Calculated properties

CaCu5-type Co5Y / AM05 / magnetic moment 1.18 Bohr magnetons per atom; vs observed: saturation moment per atom 1.37 μB (CaCu5 type, 1.4 K)
hexagonal HgO, +1.5% biaxial strain in the (10-10) plane / r²SCAN+D4 (remark: doubtful) / direction-averaged hole mass mh (harmonic mean) 1.912 m0
AlBN2 (Pca21, #29), -3% biaxial strain in the (001) plane / PET-OMAD-S (machine-learned potential) / volume 7.5 Å³ per atom
PbCd4Se5 (I-4) / PET-OMAD-S (machine-learned potential) / K0 47 GPa
GeIr (F-43m, #216) / RPA@r²SCAN / E − E(Pnma) 621.1 meV atom⁻¹
La2Rh4FeBi3 (P-4m2) / r2SCAN (remark: not the ground state) / a 4.491 angstrom / length of lattice vector c 10.97 angstrom / density ρ 10.30 g/cc / mean nearest-neighbor separation 2.799 angstrom
Fe2Hf3Ni (I4/mmm, #139), I4/mmm order with 56% unlike pairs / PBEsol / DOS near EF (about ±0.4 eV) 0.762 states/eV per atom / ΔE vs. P4/mmm order 1.215 meV atom⁻¹
La2Te3 (Fddd, #70) / MGGAC / calculated VBM–CBM gap 1.72 eV; vs observed: La2Te3 (I-43d): band gap 1.4 eV
Bi3CoCu (P63mc, #186) / vdW-DF-C09 / E_f 0.30 eV atom⁻¹
MgAu2Ga (Fm-3m) / mBEEF / DOS near EF (about ±0.2 eV) 0.256 states/eV per atom / average Fermi velocity 12.47 10⁵ m/s
Co2NiPd6 (Fmmm, #69), +1.5% biaxial strain in the (001) plane, other dimensions held / r2SCAN / mean nearest-neighbor separation 2.629 angstrom / minimum first-shell coordination distance d_min of Pd 2.624 angstrom / maximum first-shell bond length around palladium 2.872 angstrom
Co2Fe3 (P-3m1, #164), -1.5% biaxial strain in the (0001) plane / BEEF-vdW / calculated VBM–CBM gap 0.00 eV